First-principles data

Formula & System & Functional & Remark & Core-level Ti 2p3/2 binding-energy shift (relative to the substrate's own line) [eV] \\
\hline
bare C54-TiSi2(001) & surface Ti atom (bonded to 8 Si, and to N of the adsorbate; 0.2 Å above the adsorbate-free surface's top heavy atom) beside intact adsorbed Zr(NMe2)4, coverage 0.64 per nm² & PBEsol ΔSCF on r²SCAN+rVV10 geometries & its lab check passed, but had no case like this; the thin slab distorts; the surface is metastable, as it has a lower form; a bond of the surface opens & 0.64 \\
bare TiO$_{2}$ anatase (101) surface & surface Ti atom (bonded to 5 O, and to N of the adsorbate; 0.6 Å below the adsorbate-free surface's top heavy atom; one of 3 alike) beside the adsorbed product of the step Ta(NMe2)5 → Ta(NMe2)4* + NMe2*, surface coverage 0.86 nm⁻² & HSE06 ΔSCF on r²SCAN+rVV10 geometries & its lab check passed, but had no case like this; the product may have lower forms; less sure, as electrons probably drifted into a level that the hole pulls down; less sure for a transition metal in a compound & -0.33 \\